crystal & case & functional & remark & core-level Mo 3d5/2 binding energy (from the Fermi level, calibrated to one measured line) [eV] & core-level Mo 3d5/2 binding-energy shift (relative to the substrate's own line) [eV] & initial-state part of the Mo 3d5/2 shift (relative to the substrate's own line) [eV] & final-state (screening) part of the Mo 3d5/2 shift (relative to the substrate's own line) [eV] \\
\hline
bare Mo(110) surface & surface Mo atom (bonded to 10 Mo, and to N and Mo of the adsorbate; 0.1 Å above the adsorbate-free surface's top heavy atom; one of 2 alike) beside intact adsorbed Mo(NMe2)4, coverage 0.89 × 10¹⁴ cm⁻² & r2SCAN ΔSCF on r2SCAN+rVV10 geometries & its lab check passed, but had no case like this; partly dissociated, with a bond stretched by over 18% & 227.84 & -0.05 & 0.01 & -0.06 \\